formula; symmetry; case; functional; remark; result
HfSiGe2O8; C2/m; -; HSE06; -; calculated electronic band gap 4.36 eV
La2Cu; I4/mcm, no. 140; -; HSE06; -; "density of states within about 0.2 eV of the Fermi energy 1.032 states/eV per atom; Hill shear modulus 5.24 GPa; Hill Young's modulus E_H 14.96 GPa; C11 54.16 GPa; C12 37.73 GPa; C13 31.14 GPa"
SnMo2S5Se; Cm, no. 8; (001) plane strained biaxially by -1%; rVV10; without LO-TO splitting; top zone-centre optical mode 426 cm^-1
NaCl-type ZnSe; -; (001) plane strained biaxially by +2%; PET-OMat-S (machine-learned potential); -; frequency of the lowest Γ-point optical mode (negative values denote imaginary frequencies) -82.11 cm^-1